Simulation summary

Task: estimate the rVV10 result for TeAsCl [P6$_3$mc] (-2.4% uniaxial strain along [1-100]).
Answer: calculated smallest direct gap 0.919 eV

Q: What does DFT (PBEsol) give for Zn$_3$HgSe$_4$ [P-43m] (on the lattice of HgZn3S4)?
A: The calculated smallest direct gap is 1.051 eV.

Q: What does DSH give for SnIn$_2$I$_4$ [C2/m]?
A: The calculated smallest direct gap is 2.516 eV.

Q: What does HSE06 hybrid DFT give for ThLi$_2$Rb$_2$O$_4$ [C2/m] (+2.25% biaxial strain in the (010) plane, other dimensions held)?
A: The calculated smallest direct gap is 4.833 eV.

Q: What does GW (G₀W₀@HSE06) give for KMgRhCl6 [P312] (on the lattice of RbMgRhCl6)?
A: The calculated smallest direct gap is 5.098 eV.

Task: estimate the DD-r2SCANH result for AlGaN$_2$ [R-3m].
Answer: calculated smallest direct gap 4.763 eV

Q: What does HSE06 hybrid DFT give for BaCa3Se4 [P4/mmm] (at 6 GPa)?
A: The calculated smallest direct gap is 2.575 eV.

Q: What does HSE06 hybrid DFT give for MgIn2TiO6 [R3]?
A: The calculated smallest direct gap is 4.433 eV.

Q: What does HSE06 hybrid DFT give for In$_2$ScAlN$_4$ [Cmmm]?
A: The calculated smallest direct gap is 2.224 eV.

Task: estimate the HSE06 hybrid DFT result for mercury(II) cyanamide [I-42d].
Answer: calculated smallest direct gap 3.707 eV

Q: What does HISS+SOC give for HgTi$_2$Cl$_4$ [C2/m] (at 1.5 GPa)?
A: The calculated smallest direct gap is 0.983 eV.

Task: estimate the HSE06 hybrid DFT result for Al$_2$CaTe$_4$ [I422].
Answer: calculated smallest direct gap 2.179 eV